First-principles data

Task: estimate the r2SCAN+rVV10 result for the etch step NF3(g) → F (on 1 C) + NF2 (near the surface, with no covalent bond to it) (NF3 breaking its N-F bond) on bare diamond(100), with symmetric dimers (2×1) (1.01 nm² cell) (remark: r2SCAN+rVV10's magnetism here may be an artefact).
Answer: scissile F–N bond length in the transition structure 1.65 angstrom and TS imaginary frequency (lower bound) 586 cm⁻¹